Relaxed structures from a DFT study of randomly placed N atoms on Si sites in TiSi (Pnma); 6.2 per 100 lattice sites, or 12% of the Si sites

They can include metastable forms, forms that only their symmetry keeps from distorting, and reference structures, such as a clean host or a free molecule. Many lattices were held, and may come from another functional. Learned potentials proposed many of the starting structures, and made any amorphous part.

A periodic cell (12 N, 84 Si and 96 Ti atoms), relaxed in PBEsol with the lattice free:
192
Lattice="-12.7667 0.002 -0.1492 0.0022 -14.1515 -0.0542 0.1698 0.0563 15.0963" pbc="T T T"
Ti -11.828 -12.967 0.51
Si -3.422 -11.299 0.509
Ti -11.874 -5.969 0.471
Ti -5.104 -13.222 0.641
Si -9.76 -11.476 0.555
Ti -11.785 -10.023 0.586
Ti -5.302 -9.675 0.562
Si -3.225 -8.187 0.647
Ti -5.129 -6.313 0.645
Si -9.866 -4.429 0.634
Si -3.512 -4.443 0.569
Ti -11.828 -2.892 0.555
Ti -5.256 -2.611 0.576
Si -10.007 -0.869 0.588
Si -10.034 -7.99 0.669
Si -3.301 -0.868 0.742
N -0.466 -11.467 1.007
N -0.508 -4.581 1.113
Ti -8.447 -13.288 1.714
Ti -1.804 -12.939 1.719
Si -6.628 -11.486 1.683
Si -0.219 -7.969 1.662
Si -6.682 -7.94 1.72
Ti -1.881 -6.029 1.669
Si -6.664 -4.44 1.658
Ti -1.862 -2.897 1.706
Ti -8.465 -2.617 1.746
Si -6.634 -0.853 1.71
Ti -1.724 -10.002 1.815
Ti -8.42 -9.692 1.764
Ti -8.54 -6.217 1.807
Si -0.245 -0.844 1.799
Ti -10.535 -11.451 2.965
Ti -4.165 -11.444 3.034
Ti -4.242 -7.951 2.964
Ti -4.23 -4.424 3.007
Si -12.386 -13.154 3.11
Ti -10.828 -7.676 3.136
Ti -10.824 -4.601 3.108
Si -12.435 -2.677 3.086
Si -6.047 -2.654 3.129
Ti -4.223 -0.897 3.12
Ti -10.66 -0.842 3.064
Si -6.012 -13.249 3.173
Si -12.345 -9.698 3.159
Si -5.999 -9.699 3.19
Si -6.04 -6.18 3.185
N -12.229 -6.022 3.72
Si -2.794 -13.251 4.183
Si -9.221 -13.199 4.155
Ti -7.422 -11.45 4.22
Si -9.27 -9.664 4.164
Si -2.74 -9.545 4.182
Ti -0.825 -7.658 4.156
Si -2.893 -6.278 4.167
Ti -0.934 -4.613 4.234
Ti -7.515 -4.402 4.189
Si -9.342 -2.673 4.161
Si -2.756 -2.714 4.155
Ti -7.438 -7.926 4.327
Si -9.23 -6.162 4.274
Ti -7.467 -0.902 4.282
Ti -1.002 -11.427 4.421
Ti -1.011 -0.869 4.389
Ti -5.162 -13.304 5.544
Ti -11.385 -13.02 5.606
Si -3.408 -11.419 5.617
Ti -11.366 -9.973 5.603
Ti -4.96 -9.348 5.637
Si -3.438 -4.475 5.634
Ti -5.394 -2.878 5.618
Ti -11.728 -2.775 5.585
Si -9.864 -7.877 5.739
Ti -5.373 -6.027 5.654
Ti -11.833 -5.905 5.697
Si -9.894 -4.39 5.705
Si -3.389 -1.002 5.698
Si -9.768 -0.892 5.677
N -6.82 -4.406 5.982
N -0.436 -4.452 6.099
N -9.992 -11.455 6.351
N -3.529 -7.954 6.409
Si -6.507 -11.395 6.592
Si -0.154 -7.953 6.64
Ti -8.542 -12.973 6.666
Ti -8.571 -9.918 6.682
Ti -2.139 -9.484 6.729
Ti -2.188 -6.424 6.681
Ti -1.748 -2.952 6.745
Ti -8.187 -2.878 6.719
Si -6.657 -0.884 6.725
Ti -2.039 -13.289 6.791
Si -0.35 -11.441 6.82
Si -6.742 -7.9 6.776
Ti -8.221 -5.892 6.766
Si -0.172 -0.861 6.811
Si -12.453 -9.644 8.04
Si -12.428 -13.235 8.082
Si -6.064 -13.226 8.06
Ti -4.228 -11.459 8.066
Ti -10.702 -11.435 8.147
Si -6.043 -9.685 8.15
Ti -4.319 -7.87 8.149
Ti -10.801 -7.674 8.134
Ti -4.129 -4.401 8.112
Si -12.379 -2.668 8.125
Ti -10.613 -0.857 8.092
Ti -4.238 -0.898 8.132
Si -6.072 -6.019 8.154
Ti -10.7 -4.539 8.197
Si -6.008 -2.731 8.152
N -12.141 -6.006 8.649
Si -2.826 -13.262 9.203
Si -9.196 -13.215 9.166
Si -9.231 -9.632 9.163
Si -2.805 -9.635 9.177
Ti -0.84 -7.666 9.212
Si -9.087 -6.153 9.235
Si -2.796 -6.154 9.223
Si -2.703 -2.666 9.233
Si -9.18 -2.649 9.157
Ti -1.067 -11.456 9.335
Ti -7.406 -11.443 9.305
Ti -0.791 -4.626 9.313
Ti -7.385 -0.875 9.33
Ti -7.367 -7.935 9.391
Ti -0.993 -0.855 9.439
Ti -7.362 -4.354 9.459
Ti -5.212 -13.239 10.428
Ti -11.578 -9.66 10.403
Ti -11.566 -13.238 10.503
Ti -5.166 -6.135 10.529
Ti -5.217 -9.688 10.581
Ti -11.501 -6.139 10.579
Ti -11.543 -2.616 10.552
Ti -5.182 -2.628 10.605
Si -3.432 -11.471 10.66
Si -9.789 -11.421 10.7
Si -9.776 -7.925 10.73
Si -3.394 -7.92 10.723
Si -9.729 -4.375 10.71
Si -9.754 -0.865 10.666
Si -3.361 -4.394 10.764
Si -3.413 -0.855 10.779
Ti -8.402 -13.22 11.737
Si -0.14 -11.401 11.732
Ti -1.945 -9.721 11.655
Si -0.158 -7.973 11.724
Ti -1.974 -13.203 11.811
Si -6.515 -11.563 11.771
Ti -8.296 -9.675 11.782
Si -6.461 -7.816 11.838
Ti -8.375 -6.171 11.839
Ti -1.961 -6.196 11.848
Si -6.524 -4.467 11.813
Si -0.173 -4.401 11.811
Ti -8.304 -2.604 11.813
Si -6.53 -0.751 11.781
Ti -1.947 -2.612 11.854
Si -0.172 -0.836 11.861
Si -12.392 -13.149 13.106
Ti -10.733 -11.198 13.118
Si -12.419 -6.227 13.136
Ti -10.574 -4.403 13.11
Si -12.328 -2.625 13.139
Ti -10.583 -0.838 13.094
Ti -4.214 -11.486 13.176
Si -5.985 -9.684 13.226
Ti -3.88 -8.255 13.237
Ti -10.789 -8.189 13.193
Si -5.925 -2.597 13.217
Ti -4.411 -4.751 13.251
Ti -4.361 -0.495 13.277
N -2.394 -9.657 13.494
N -12.099 -9.683 13.803
N -5.69 -13.198 13.961
N -5.859 -6.007 14.092
Si -9.215 -13.182 14.156
Ti -0.959 -11.084 14.19
Ti -0.916 -8.317 14.227
Si -2.922 -2.583 14.2
Si -2.602 -13.131 14.297
Ti -7.131 -11.728 14.286
Si -8.907 -9.635 14.271
Ti -7.135 -7.609 14.338
Si -2.647 -6.294 14.3
Si -9.255 -6.213 14.257
Ti -7.246 -4.564 14.31
Ti -1.047 -4.346 14.325
Si -9.069 -2.587 14.269
Ti -7.176 -0.591 14.317
Ti -0.944 -0.888 14.421

A periodic cell (12 N, 84 Si and 96 Ti atoms), relaxed in PBEsol with the lattice free:
192
Lattice="-12.887 0.0104 -0.0489 -0.0288 -10.5407 -10.069 0.0459 -10.541 10.0695" pbc="T T T"
Ti -11.897 -9.915 -9.515
N -0.424 -11.464 -9.119
Ti -2.149 -9.517 -8.31
Si -6.661 -11.339 -8.203
Ti -8.57 -9.677 -8.159
Si -12.597 -9.779 -6.977
Ti -10.788 -7.946 -6.951
Ti -10.688 -11.409 -6.897
Si -6.075 -13.103 -6.796
Si -12.736 -12.878 -6.85
Ti -4.149 -11.076 -6.816
Si -6.115 -9.556 -6.683
Ti -4.048 -7.909 -6.693
N -2.711 -9.464 -6.348
Si -2.949 -13.097 -5.813
Ti -1.393 -7.934 -5.806
Si -9.462 -6.117 -5.792
Ti -7.545 -14.919 -5.653
Ti -1.178 -14.899 -5.677
Si -9.334 -13.152 -5.739
Ti -1.427 -11.045 -5.682
Si -9.376 -9.631 -5.713
Ti -7.549 -11.386 -5.627
Ti -7.638 -7.848 -5.592
Ti -11.795 -13.15 -4.503
Ti -11.825 -9.609 -4.472
Ti -5.341 -13.207 -4.392
Ti -12.026 -5.904 -4.425
Si -3.57 -14.993 -4.325
Si -3.587 -11.391 -4.26
Ti -5.147 -9.422 -4.252
Si -10.005 -7.797 -4.269
Si -9.99 -14.911 -4.244
Si -9.989 -11.403 -4.241
Ti -5.748 -5.731 -4.249
N -0.633 -4.471 -4.044
N -7.035 -4.224 -3.974
N -3.625 -8.249 -3.764
Ti -2.232 -16.843 -3.251
Si -6.641 -15.151 -3.263
Si -0.334 -14.876 -3.278
Si -0.371 -11.47 -3.302
Si -0.299 -7.835 -3.252
Ti -8.599 -16.726 -3.226
Ti -8.482 -13.202 -3.177
Ti -2.188 -13.211 -3.228
Si -6.68 -11.38 -3.24
Ti -8.534 -9.615 -3.155
Ti -2.242 -9.495 -3.217
Si -6.795 -7.782 -3.192
Ti -1.905 -5.914 -3.189
Ti -8.386 -5.787 -3.223
Ti -10.776 -18.478 -1.953
Ti -4.311 -7.818 -1.955
Ti -10.69 -4.317 -1.994
Si -12.57 -16.655 -1.901
Ti -10.992 -14.709 -1.857
Si -12.633 -9.685 -1.872
Ti -10.824 -7.851 -1.882
Si -12.614 -2.679 -1.885
Ti -4.602 -18.243 -1.802
Ti -4.509 -15.251 -1.76
Si -6.141 -13.269 -1.821
Ti -11.009 -11.659 -1.832
Ti -4.376 -11.422 -1.844
Si -6.14 -9.594 -1.776
Si -12.55 -5.979 -1.804
Ti -4.28 -4.355 -1.84
Si -6.113 -2.594 -1.777
Si -6.14 -6.028 -1.731
N -12.377 -13.19 -1.134
N -5.872 -16.767 -0.984
Si -9.246 -20.217 -0.829
Si -2.978 -19.985 -0.754
Si -9.39 -16.692 -0.825
Ti -0.943 -14.748 -0.756
Si -2.978 -13.264 -0.81
Si -9.211 -13.244 -0.76
Si -9.424 -9.68 -0.8
Si -2.843 -9.675 -0.767
Si -2.844 -6.081 -0.762
Si -9.33 -6.007 -0.79
Si -9.329 -2.692 -0.771
Si -2.881 -2.584 -0.798
Ti -0.951 -18.482 -0.696
Ti -7.347 -18.232 -0.663
Si -2.764 -16.808 -0.725
Ti -7.286 -15.267 -0.695
Ti -0.969 -11.69 -0.743
Ti -7.519 -11.413 -0.678
Ti -1.055 -7.858 -0.664
Ti -7.586 -7.856 -0.641
Ti -7.45 -4.321 -0.552
Ti -1.047 -4.327 -0.514
Ti -7.502 -0.914 -0.514
Ti -11.717 -16.704 0.534
Si -9.956 -18.513 0.65
Ti -5.243 -13.243 0.606
Ti -11.736 -9.668 0.556
Ti -5.275 -9.627 0.614
Ti -11.913 -2.389 0.649
Si -9.895 -14.965 0.678
Si -3.392 -15.036 0.725
Ti -11.699 -13.224 0.676
Si -9.909 -11.456 0.68
Si -3.459 -11.436 0.682
Si -3.434 -7.876 0.659
Si -9.949 -7.832 0.668
Ti -5.238 -6.11 0.664
Ti -11.482 -5.769 0.73
Ti -5.261 -2.581 0.675
Si -9.891 -0.917 0.698
Si -3.54 -0.757 0.676
Ti -5.093 -19.932 0.79
Ti -4.997 -16.955 0.813
Si -3.402 -4.289 0.767
N -3.652 -18.49 1.502
N -9.997 -4.454 1.548
Si -0.159 -18.536 1.702
Si -0.352 -15.032 1.718
Si -0.297 -11.453 1.737
Si -6.677 -11.434 1.697
Si -0.169 -7.83 1.717
Ti -2.139 -17.003 1.778
Si -6.592 -15.058 1.755
Ti -8.447 -13.236 1.786
Ti -8.536 -9.647 1.803
Ti -2.062 -9.64 1.847
Si -6.754 -7.851 1.762
Ti -2.026 -6.115 1.835
Ti -8.65 -5.94 1.811
Si -6.648 -4.365 1.839
Ti -8.656 -2.841 1.843
Ti -1.896 -2.261 1.756
Si -6.787 -18.442 1.854
Ti -8.562 -16.716 1.874
Ti -2.116 -13.207 1.854
Si -0.305 -4.24 1.886
Ti -4.312 -7.899 3.011
Si -12.57 -16.765 3.148
Ti -10.819 -14.967 3.053
Ti -10.838 -11.46 3.072
Ti -4.29 -11.425 3.108
Si -12.585 -9.662 3.133
Ti -10.76 -7.893 3.114
Ti -4.166 -15.229 3.215
Si -12.719 -13.26 3.19
Si -6.044 -13.237 3.165
Si -6.124 -9.675 3.21
Si -12.572 -6.087 3.202
Ti -4.291 -4.387 3.153
Ti -10.854 -4.254 3.236
Si -6.115 -6.161 3.298
Si -6.095 -16.752 3.353
N -2.699 -16.938 3.739
Si -9.421 -13.19 4.133
Ti -1.417 -15.253 4.219
Ti -7.633 -14.899 4.234
Ti -7.604 -11.476 4.227
Si -9.389 -9.725 4.223
Si -2.893 -6.23 4.241
Si -2.978 -13.246 4.292
Ti -1.195 -11.406 4.304
Si -3.009 -9.566 4.328
Ti -1.05 -7.92 4.317
Si -9.361 -6.131 4.298
Ti -7.559 -7.957 4.363
Ti -11.782 -9.715 5.541
Ti -12.089 -13.447 5.618
Ti -11.736 -6.142 5.602
Si -10.008 -14.843 5.68
Ti -5.557 -13.132 5.741
Si -10.066 -11.551 5.666
Ti -5.53 -9.977 5.74
Si -9.904 -7.993 5.728
Ti -5.052 -6.513 5.685
Si -3.65 -14.987 5.763
Si -3.451 -11.447 5.788
N -6.923 -11.512 6.064
N -3.612 -7.749 6.582
Ti -8.18 -13.148 6.719
Si -0.41 -11.435 6.739
Ti -1.884 -13.489 6.796
Ti -8.325 -10.018 6.767
Ti -2.328 -9.304 6.811
Si -6.773 -7.954 6.829
Si -0.25 -7.909 6.752
Ti -10.698 -11.471 8.113
Si -12.525 -9.701 8.125
Ti -4.277 -11.372 8.207
Si -6.146 -9.731 8.326
Ti -1.144 -11.34 9.297

A periodic cell (12 N, 84 Si and 96 Ti atoms), relaxed in PBEsol with the lattice free:
192
Lattice="6.41 -10.5552 0.0001 12.8343 7.0455 0.0637 0.0548 0.0327 15.1311" pbc="T T T"
Ti 7.454 -2.632 0.456
Ti 7.548 -9.616 0.594
Si 2.952 -4.436 0.65
Si 9.477 -7.848 0.731
Ti 7.633 -6.159 0.743
Si 9.277 -4.332 0.704
Si 15.809 -1.06 0.724
Si 2.936 -0.875 0.65
Ti 7.503 0.812 0.749
Ti 13.989 0.826 0.671
Ti 13.97 4.387 0.663
Ti 13.768 -5.806 0.844
Ti 13.715 -2.826 0.778
Si 15.769 -4.244 0.862
Si 9.319 -0.965 0.881
Si 9.224 2.659 0.983
N 12.314 -4.349 1.106
Si 6.103 -1.003 1.701
Ti 4.42 0.837 1.657
Si 6.209 -7.893 1.832
Ti 4.379 -6.171 1.844
Ti 10.979 -5.855 1.793
Si 6.171 -4.315 1.783
Ti 10.956 -2.811 1.832
Ti 4.292 -2.659 1.782
Si 12.57 2.642 1.836
Si 6.154 2.663 1.787
Si 12.582 6.188 1.771
Si 12.611 -0.897 1.908
Ti 10.767 0.835 1.995
Ti 10.76 4.415 1.968
Ti 17.235 -2.609 2.056
Ti 2.324 -0.675 3.129
Ti 8.766 -8.153 3.212
Ti 15.021 -0.86 3.214
Ti 15.022 2.69 3.154
Si 6.773 -9.689 3.276
Si 6.864 -6.088 3.294
Ti 14.98 -4.445 3.295
Ti 8.363 -3.975 3.26
Si 13.214 -2.717 3.31
Ti 8.149 -0.863 3.3
Si 13.251 0.921 3.281
Si 13.223 4.452 3.279
Si 13.059 -6.19 3.386
Ti 8.269 2.296 3.395
N 3.88 0.854 3.475
N 6.965 -2.448 4.014
N 6.938 0.747 4.031
Si 9.99 -6.147 4.24
Ti 5.604 -3.993 4.322
Si 3.583 -2.531 4.255
Si 10.026 -2.39 4.335
Ti 5.49 -0.775 4.252
Si 16.499 0.966 4.343
Ti 5.337 2.111 4.258
Ti 5.392 -7.9 4.406
Si 16.374 -2.637 4.404
Si 9.988 0.641 4.421
Ti 11.76 2.618 4.426
Si 9.906 4.317 4.355
Ti 11.744 -4.332 4.497
Ti 11.965 -0.853 4.452
Ti 11.749 6.138 4.453
Si 3.066 -0.69 5.617
Ti 7.531 -9.674 5.718
Si 9.422 -7.997 5.708
Ti 7.638 -6.138 5.711
Si 3.008 -4.338 5.699
Si 9.414 -4.301 5.75
Ti 14.035 0.933 5.705
Ti 14.04 4.465 5.726
Ti 13.998 -6.19 5.78
Si 15.794 -4.425 5.845
Ti 14.017 -2.628 5.758
Ti 7.808 -2.343 5.831
Si 15.837 -0.829 5.806
Si 9.42 2.552 5.793
Ti 7.777 0.667 5.863
N 9.21 -0.849 6.609
Si 6.158 -7.897 6.828
Si 6.232 -4.305 6.786
Si 12.631 -0.841 6.845
Si 6.16 2.598 6.788
Ti 4.377 -6.096 6.908
Ti 10.752 -6.142 6.916
Si 12.531 -4.362 6.887
Ti 4.328 -2.598 6.91
Ti 10.622 -2.377 6.933
Si 6.073 -0.842 6.883
Si 12.555 2.644 6.859
Si 12.547 6.152 6.886
Ti 17.177 -2.63 6.997
Ti 10.634 0.675 6.953
Ti 4.327 0.92 7.036
Ti 10.743 4.364 7.014
Ti 2.13 -0.879 8.022
Ti 8.519 2.662 8.142
Ti 8.528 -7.888 8.17
Ti 8.571 -4.354 8.241
Ti 14.979 -0.864 8.203
Ti 14.985 2.685 8.18
Si 6.736 -9.69 8.328
Si 6.73 -6.106 8.258
Ti 14.94 -4.424 8.261
Si 13.13 -2.606 8.333
Si 13.172 0.911 8.335
Si 13.124 -6.17 8.355
Si 6.726 -2.614 8.351
Ti 8.471 -0.84 8.383
Si 6.729 0.921 8.394
Si 13.178 4.409 8.383
Si 3.461 -2.526 9.339
Ti 5.305 -7.895 9.39
Si 9.931 -6.14 9.379
Ti 5.272 -4.353 9.399
Si 16.33 -2.647 9.383
Ti 5.31 -0.847 9.408
Ti 11.646 -0.783 9.421
Si 3.419 0.787 9.362
Si 16.319 0.911 9.385
Ti 5.246 2.608 9.428
Ti 11.735 -4.381 9.468
Si 9.916 -2.59 9.461
Si 9.816 1.059 9.495
Ti 11.769 2.636 9.485
Si 9.869 4.274 9.487
Ti 11.708 6.12 9.501
Ti 7.557 -6.056 10.628
Si 9.234 -7.94 10.825
Si 2.863 -4.379 10.78
Ti 7.538 -2.68 10.762
Ti 13.859 -2.439 10.784
Ti 1.255 0.597 10.771
Ti 13.808 0.659 10.805
Si 15.665 -4.419 10.866
Si 15.78 -0.868 10.852
Ti 7.508 1.326 10.915
Ti 14.122 4.621 10.865
Si 9.503 -4.379 10.989
Si 9.205 -0.748 10.956
Ti 7.607 4.089 10.984
N 12.5 -0.977 11.094
N 6.064 2.71 11.197
N 2.656 -0.898 11.51
Si 6.231 -7.808 11.812
Ti 4.178 -2.402 11.83
Si 6.169 -0.731 11.776
Ti 4.043 0.62 11.807
N 8.963 2.647 11.759
Ti 11.074 -6.461 11.867
Ti 4.276 -6.157 11.909
Si 6.048 -4.434 11.851
Si 12.63 -4.376 11.889
Ti 17.229 -2.59 11.924
Ti 11.053 -2.257 11.873
Si 12.564 2.615 11.933
Ti 10.453 1.178 12.036
Ti 10.492 4.155 12.038
Si 12.393 6.1 11.964
Si 6.614 -2.593 13.227
Si 6.746 -9.608 13.27
Ti 8.362 -7.63 13.304
Ti 8.248 -4.612 13.335
Ti 2.004 -0.922 13.324
Si 13.123 0.715 13.321
Ti 14.903 2.639 13.31
Ti 15.041 -4.163 13.386
Si 13.152 -2.463 13.373
Ti 15.198 -1.1 13.369
Ti 8.28 -0.588 13.391
Si 13.009 4.42 13.45
Si 13.193 -6.065 13.495
N 16.437 -2.733 13.648
Ti 8.349 2.537 13.62
N 6.931 1.045 14.01
N 6.956 -6.14 14.076
Si 9.817 -2.552 14.248
Si 10.112 -6.119 14.329
Si 3.668 -2.631 14.331
Ti 5.45 -0.585 14.303
Si 3.451 0.979 14.257
Ti 5.572 -7.675 14.429
Ti 5.507 -4.647 14.412
Ti 11.7 -4.24 14.406
Si 16.371 0.835 14.423
Ti 5.526 2.467 14.397
Ti 17.891 -4.081 14.457
Si 9.961 0.896 14.588
Ti 11.734 2.623 14.591
Si 9.866 4.447 14.57
Ti 11.735 -0.87 14.679
